DFT results

crystal; symmetry; system; method; remark; result
Y4Pt4GaSn; P4/m; -; r2SCAN; -; volume 21.6 Å³ per atom
Nb6Mn3O11; P-3m1; neutral Mn vacancy (6-fold site), 40-atom cell; r2SCAN; not the ground state; "net spin moment of the cell 23 μB; largest spin moment on one atom 4.344 μB"
orthorhombic Ru2Rh2Co5; No. 44; -; PBEsol; -; formation energy 0.11 eV per atom
monoclinic V5Mo2; No. 12; -; LDA; -; computed band gap 0.00 eV
α-silicon nitride; -; cadmium-for-silicon substitution (site 2 of 2), 1 out of 12; PBEsol; -; substitution energy 8.19 eV
monoclinic Rb2SrSn2Se4; No. 12; (010)-oriented surface, 8.4 Å slab; TM; -; electron affinity 2.66 eV
InGaAl3Sb5; R3m; (11-20) surface, 6.6 Å film; PBEsol; doubtful; work function 4.80 eV
Ti2CuAl; P3m1; Si substituting for Al (next to 6 Al, 3 Cu and 3 Ti), 1 in 8; PBEsol; -; density of states within about 0.4 eV of the Fermi level 0.955 states/eV per atom
Y3PtAl3Ge2; P-62m; (10-10) surface, 18.0 Å film; HISS+SOC; -; work function 2.94 eV
Pt6Pd2Cu; P-6m2; Ir substituting for Pt (next to 3 Pd and 9 Pt), 16.7% Ir; r2SCAN+D3(BJ)+SOC; -; density of states within about 0.4 eV of the Fermi level 1.145 states/eV per atom
rhombohedral BaCoF6; No. 166; (11-20)-oriented surface, 10.9 Å slab; r2SCAN; -; "mean distance to the nearest neighbour 1.958 Å; distance between the film's outermost nuclei 9.955 Å; shortest distance between two atoms 1.815 Å"
Mn5Si3-type pentatitanium trisilicide; -; ruthenium-for-silicon substitution, 1 out of 12; r2SCAN; -; "lattice constant a 7.451 Å; lattice constant c 5.128 Å; mean distance from the doped site to its 11 nearest neighbours 2.693 Å; change in volume per atom 0.381 %"
MgLaPt4Al2; R-3m; -; r2SCAN+SOC; -; density of states within about 0.4 eV of the Fermi level 0.343 states/eV per atom
orthorhombic Ta7W5; No. 65; neutral tantalum vacancy defect (next to 7 Ta and 7 W), tungsten-rich, 24 atoms/cell; r2SCAN; -; formation energy 4.15 eV
trigonal BaCo2F6; No. 162; (11-20)-oriented surface, 10.6 Å slab; HISS; -; electron affinity 1.65 eV
monoclinic La4Sb3O4; No. 5; -; r2SCAN; -; density of states within about 0.4 eV of the Fermi level 0.162 states/eV per atom